CmOCl [P4/nmm] was studied in HSE06 hybrid DFT, where its calculated lowest direct bandgap equals 5.64 eV and its calculated band gap with SOC equals 5.04 eV.

CaIn4Sn [Cmcm] was studied in r2SCAN meta-GGA, where its principal component of the electric field gradient at the calcium site equals -1.28 ×10²¹ V/m², its η of the EFG at Ca equals 0.65, its size of the Ca NMR quadrupolar coupling CQ equals 1.26 MHz, its max. NQR freq. (Ca) equals 0.259 MHz, its principal component of the electric field gradient at the tin site equals -13.0 ×10²¹ V/m² and its η of the EFG at Sn equals 0.33.

Within r2SCAN meta-GGA, Ag1 Au1 Cs2 [Amm2] is found to have a calculated band gap with SOC of 0.00 eV.

CaPdAuGa2 [P4/nmm] was studied in r2SCAN meta-GGA, where its ħω_p equals 4.67 eV, its rms band velocity at the Fermi level equals 6.19 ×10⁵ m/s, its ρ0λ product equals 15.5 ×10⁻¹⁶ Ω m², its lowest Drude plasma frequency equals 3.01 eV, its largest principal plasma frequency equals 5.31 eV and its figure of merit ρλ along the optimal transport axis equals 11.9 ×10⁻¹⁶ Ω m².